First-principles data

B1WC run on intermetallic Ba3Mg2Cu2Bi4 (P-3m1), +1% equibiaxial strain in (0001) (remark: doubtful: the run may have ended in a false, metastable or unconverged electronic or spin state) finished: calculated lowest direct bandgap = 0.253 eV
r²SCAN+rVV10 run on TiSn3S6Se2 (R-3m) finished: E_form = -0.74 eV per atom